First-principles data

Formula, Case, Theory, Remark, Result
bare Mo(110) slab, "reaction EtSH → SEt* + H* (by S-H scission; EtSH = ethanethiol), 10 Pa gas pressure, 1.12 nm² cell", transition-state theory on r2SCAN+rVV10, this method missed its lab check on sticking probabilities; with estimated vibrations, "log10 of the net rate per site in s⁻¹ at 150 °C, ignoring competing reactions 4.5; log10 of the net rate per site in s⁻¹ at 250 °C, ignoring competing reactions 4.5; log10 of the net rate per site in s⁻¹ at 350 °C, ignoring competing reactions 4.4; log10 of the net rate per site in s⁻¹ at 450 °C, ignoring competing reactions 4.4"
non-crystalline TiO2 with 4.1 surface OH groups per square nanometer, "reaction O-H* + Mo(NtBu)2(NMe2)2 → O-Mo(NtBu)2(NMe2)* + HNMe2 (Mo(NtBu)2(NMe2)2 = bis(tert-butylimido)bis(dimethylamido)molybdenum), 10 Pa gas pressure, 1.46 nm² cell", transition-state theory on optB88-vdW//r2SCAN+rVV10, r2SCAN+rVV10 missed its lab check on sticking probabilities; a lower path may exist; one patch of a glass that a learned potential made; with estimated vibrations, "log10 of the net rate per site in s⁻¹ at 150 °C, ignoring competing reactions 4.2; log10 of the net rate per site in s⁻¹ at 250 °C, ignoring competing reactions 4.1; log10 of the net rate per site in s⁻¹ at 350 °C, ignoring competing reactions 4.0; log10 of the net rate per site in s⁻¹ at 450 °C, ignoring competing reactions 3.6"
non-crystalline SiO2 with 4.1 surface OH groups per square nanometer, "reaction phenol → OPh* + H* (by O-H scission, opening one of the surface's Si-O bonds), 10 Pa gas pressure, 1.45 nm² cell", transition-state theory on rev-vdW-DF2//r2SCAN+rVV10, "this method missed its lab check on sticking probabilities; a lower path may exist; one patch of a glass that a learned potential made; the adsorbed and transition states count from slightly different forms of the surface; the product can fall back, so it assumes a further step that takes 1 s; the slab has a lower form; with estimated vibrations", "log10 of the net rate per site in s⁻¹ at 150 °C, ignoring competing reactions -6.3; log10 of the net rate per site in s⁻¹ at 250 °C, ignoring competing reactions -6.8; log10 of the net rate per site in s⁻¹ at 350 °C, ignoring competing reactions -7.9; log10 of the net rate per site in s⁻¹ at 450 °C, ignoring competing reactions -8.7"
bare W(110) slab, "reaction Mo(CO)6 → Mo(CO)5* + CO* at a full inhibitor layer of butyltrihydroxysilane (bound by Si(nBu)(OH)3 → SiC4H11O3* + ½ H2; 5.4 per nm²), 10 Pa gas pressure, 1.48 nm² cell", transition-state theory on r2SCAN+rVV10, "not checked against measurements; a structure isn't fully relaxed; from a constrained structure, not a true saddle; the final products' energy is unknown; the inhibitors move aside, over an unknown barrier; with estimated vibrations", "log10 of the net rate per site in s⁻¹ at 150 °C, ignoring competing reactions -93.1; log10 of the net rate per site in s⁻¹ at 250 °C, ignoring competing reactions -75.8; log10 of the net rate per site in s⁻¹ at 350 °C, ignoring competing reactions -64.0"
non-crystalline HfO2 with 6.7 surface OH groups per square nanometer, "reaction Si(nBu)(OH)3 → C4H11O3Si* + H* (by O-H scission; Si(nBu)(OH)3 = butyltrihydroxysilane), 10 Pa gas pressure, 1.19 nm² cell", transition-state theory on optB88-vdW//r2SCAN+rVV10, "r2SCAN+rVV10 missed its lab check on sticking probabilities; one patch of a glass that a learned potential made; other bonds change too; the product can fall back, so it assumes a further step that takes 1 s; the product is barely a minimum", "log10 of the net rate per site in s⁻¹ at 150 °C, ignoring competing reactions -3.1; log10 of the net rate per site in s⁻¹ at 250 °C, ignoring competing reactions -2.5; log10 of the net rate per site in s⁻¹ at 350 °C, ignoring competing reactions -3.5; log10 of the net rate per site in s⁻¹ at 450 °C, ignoring competing reactions -5.3"
"β-Si3N4(0001) with 6.0 OH and 6.0 NH per nm², carrying the product of Mo(CO)6 → Mo(CO)5* + CO", "reaction Mo(CO)5* + H2 → Mo(CO)4(H2)* + CO, 1.50 nm² cell, gas at 10 Pa", transition-state theory on r2SCAN+rVV10, not checked against measurements; the ligand could probably leave far faster unaided; the slab has a lower form, "log10 of the net rate per site in s⁻¹ at 150 °C, ignoring competing reactions -8.0; log10 of the net rate per site in s⁻¹ at 250 °C, ignoring competing reactions -5.2; log10 of the net rate per site in s⁻¹ at 350 °C, ignoring competing reactions -3.3; log10 of the net rate per site in s⁻¹ at 450 °C, ignoring competing reactions -2.0"
bare TiN(100), "reaction OctSH → C8H17S* + H* (by S-H scission, on the surface's metal atoms; OctSH = 1-octanethiol), 1.78 nm² cell, gas at 10 Pa", transition-state theory on optB88-vdW//r2SCAN+rVV10, r2SCAN+rVV10 missed its lab check on sticking probabilities; a structure isn't fully relaxed; assumes that the H is carried off; crowded by its periodic images, "log10 of the net rate per site in s⁻¹ at 150 °C, ignoring competing reactions 4.3; log10 of the net rate per site in s⁻¹ at 250 °C, ignoring competing reactions 4.3; log10 of the net rate per site in s⁻¹ at 350 °C, ignoring competing reactions 4.2; log10 of the net rate per site in s⁻¹ at 450 °C, ignoring competing reactions 4.0"
a-WO3 with 4.1 OH/nm² (W native oxide model), "reaction O-H* + HfI4 → O-HfI3* + HI, 10 Pa gas pressure, 1.46 nm² cell", transition-state theory on optB88-vdW//r2SCAN+rVV10, r2SCAN+rVV10 missed its lab check on sticking probabilities; one patch of a glass that a learned potential made, "log10 of the net rate per site in s⁻¹ at 150 °C, ignoring competing reactions 4.0; log10 of the net rate per site in s⁻¹ at 250 °C, ignoring competing reactions 3.9; log10 of the net rate per site in s⁻¹ at 350 °C, ignoring competing reactions 3.8; log10 of the net rate per site in s⁻¹ at 450 °C, ignoring competing reactions 3.5"
non-crystalline Al2O3 with 7.2 surface OH groups per square nanometer, "reaction WF6 → WF5* + F* at a full inhibitor layer of aniline (bound by aniline + OH* → C6H6N* + H2O; 4.5 per nm²), less one molecule per cell,, 10 Pa gas pressure, 1.11 nm² cell", transition-state theory on rev-vdW-DF2//r2SCAN+rVV10, "not checked against measurements; an unconfirmed saddle; one patch of a glass that a learned potential made; the product can fall back, so it assumes a further step that takes 1 s; the slab has a lower form; with estimated vibrations", "log10 of the net rate per site in s⁻¹ at 250 °C, ignoring competing reactions -13.9; log10 of the net rate per site in s⁻¹ at 400 °C, ignoring competing reactions -13.1; log10 of the net rate per site in s⁻¹ at 550 °C, ignoring competing reactions -13.1"
bare Cu(111) slab, "reaction [C12H28NSi]* + Hf(NMe2)4 → NMe2* + [C12H28NSi]Hf(NMe2)3* (Hf(NMe2)4 = tetrakis(dimethylamido)hafnium) at a full inhibitor layer of (dimethylamino)dimethyl(octyl)silane (bound by SiMe2(nOct)(NMe2) → SiC12H28N* + ½ H2; 1.3 per nm²), 10 Pa gas pressure, 1.48 nm² cell", transition-state theory on r2SCAN+rVV10, "not checked against measurements; an unconfirmed saddle; the product can fall back, so it assumes a further step that takes 1 s; with estimated vibrations", "log10 of the net rate per site in s⁻¹ at 150 °C, ignoring competing reactions -24.1; log10 of the net rate per site in s⁻¹ at 250 °C, ignoring competing reactions -23.0; log10 of the net rate per site in s⁻¹ at 350 °C, ignoring competing reactions -22.3"
bare Ru(0001) slab, "reaction [C4H7O2]* + HfCp(NMe2)3 → NMe2* + [C4H7O2]Hf(C5H5)(NMe2)2* (HfCp(NMe2)3 = (cyclopentadienyl)tris(dimethylamido)hafnium) at a full inhibitor layer of butanoic acid (bound by nPrCOOH → C4H7O2* + ½ H2; 6.3 per nm²), 10 Pa gas pressure, 1.57 nm² cell", transition-state theory on r2SCAN+rVV10, "not checked against measurements; a surface atom is drawn up, over an unknown barrier; from a constrained structure, not a true saddle; the final products' energy is unknown; with estimated vibrations", "log10 of the net rate per site in s⁻¹ at 150 °C, ignoring competing reactions -143.1; log10 of the net rate per site in s⁻¹ at 250 °C, ignoring competing reactions -117.1; log10 of the net rate per site in s⁻¹ at 350 °C, ignoring competing reactions -99.4"
AlN(0001) with 0.75 ML NH2 + 0.25 ML NH3 on the surface Al atoms, "reaction Ru(dmbd)(CO)3 → Ru(dmbd)(CO)2* + CO (Ru(dmbd)(CO)3 = tricarbonyl(2,3-dimethylbutadiene)ruthenium), 10 Pa gas pressure, 1.00 nm² cell", transition-state theory on rev-vdW-DF2//r2SCAN+rVV10, this method missed its lab check on sticking probabilities; a lower path may exist; the polar slab has an unscreened field; the saddle may be that of another motion, "log10 of the net rate per site in s⁻¹ at 150 °C, ignoring competing reactions -15.9; log10 of the net rate per site in s⁻¹ at 250 °C, ignoring competing reactions -12.8; log10 of the net rate per site in s⁻¹ at 350 °C, ignoring competing reactions -10.7; log10 of the net rate per site in s⁻¹ at 450 °C, ignoring competing reactions -9.2"
bare Co(0001) slab, "reaction Ti(NMe2)4 → C8H23N4Ti* + H* (by C-H scission; Ti(NMe2)4 = tetrakis(dimethylamido)titanium), 10 Pa gas pressure, 0.84 nm² cell", transition-state theory on optB88-vdW//r2SCAN+rVV10, r2SCAN+rVV10 missed its lab check on sticking probabilities; assumes that the H is carried off; crowded by its periodic images; with estimated vibrations, "log10 of the net rate per site in s⁻¹ at 150 °C, ignoring competing reactions 4.2; log10 of the net rate per site in s⁻¹ at 250 °C, ignoring competing reactions 4.2; log10 of the net rate per site in s⁻¹ at 350 °C, ignoring competing reactions 4.1; log10 of the net rate per site in s⁻¹ at 450 °C, ignoring competing reactions 3.9"
"Mo native oxide, modeled as a-MoO3 with 4.1 OH/nm²", "reaction O-H* + Hf(NMe2)4 → O-Hf(NMe2)3* + HNMe2 (Hf(NMe2)4 = tetrakis(dimethylamido)hafnium) at a full inhibitor layer of butanethiol (bound by BuSH + OH* → C4H9S* + H2O; 4.1 per nm²), less one molecule per cell,, 10 Pa gas pressure, 1.46 nm² cell", transition-state theory on rev-vdW-DF2//r2SCAN+rVV10, not checked against measurements; an upper limit; one patch of a glass that a learned potential made; with estimated vibrations, "log10 of the net rate per site in s⁻¹ at 150 °C, ignoring competing reactions 4.1; log10 of the net rate per site in s⁻¹ at 250 °C, ignoring competing reactions 4.1; log10 of the net rate per site in s⁻¹ at 350 °C, ignoring competing reactions 4.0"
bare Rh(111), "reaction HfCl4 → HfCl3* + Cl*, 0.99 nm² cell, gas at 10 Pa", transition-state theory on optB88-vdW//r2SCAN+rVV10, "r2SCAN+rVV10 missed its lab check on sticking probabilities; its electronic state is in doubt; r2SCAN+rVV10's magnetism here may be an artefact; the product can fall back, so it assumes a further step that takes 1 s", "log10 of the net rate per site in s⁻¹ at 150 °C, ignoring competing reactions -1.2; log10 of the net rate per site in s⁻¹ at 250 °C, ignoring competing reactions -0.9; log10 of the net rate per site in s⁻¹ at 350 °C, ignoring competing reactions -0.7; log10 of the net rate per site in s⁻¹ at 450 °C, ignoring competing reactions -0.6"
"Cu2O(100) model of the Cu native oxide, with 5.6 bridging OH sites per nm²", "reaction O-H* + Hf(NMe2)4 → O-Hf(NMe2)3* + HNMe2 (Hf(NMe2)4 = tetrakis(dimethylamido)hafnium) at a full inhibitor layer of aniline (bound by aniline + OH* → C6H6N* + H2O; 4.2 per nm²), less one molecule per cell,, 10 Pa gas pressure, 1.43 nm² cell", transition-state theory on r2SCAN+rVV10, not checked against measurements; with estimated vibrations, "log10 of the net rate per site in s⁻¹ at 150 °C, ignoring competing reactions -13.7; log10 of the net rate per site in s⁻¹ at 250 °C, ignoring competing reactions -12.3; log10 of the net rate per site in s⁻¹ at 350 °C, ignoring competing reactions -11.3"
"hydroxylated ZrO2(-111) in the monoclinic phase, with 4.5 bridging OH/nm²", "reaction C2H3O2* + H2 → AcOH + H* at a full inhibitor layer of acetic acid (bound by AcOH + OH* → C2H3O2* + H2O; 4.5 per nm²), 10 Pa gas pressure, 1.33 nm² cell", transition-state theory on r2SCAN+rVV10, this method missed its lab check on layers' densities and losses; an unconfirmed saddle; the loss may only thin the layer; with estimated vibrations, "log10 of the net rate per site in s⁻¹ at 150 °C, ignoring competing reactions -20.3; log10 of the net rate per site in s⁻¹ at 250 °C, ignoring competing reactions -15.0; log10 of the net rate per site in s⁻¹ at 350 °C, ignoring competing reactions -11.3; log10 of the net rate per site in s⁻¹ at 450 °C, ignoring competing reactions -8.8"